According to r2SCAN meta-GGA, CsNO2 (space group No. 152) has a formation enthalpy of -0.99 eV per atom. As measured, CsNO2 (Pm-3m) has a formation enthalpy of -0.921 eV/atom (298 K).
According to r2SCAN meta-GGA, Mg2InSbO6 (space group No. 146) has a formation enthalpy of -2.25 eV per atom.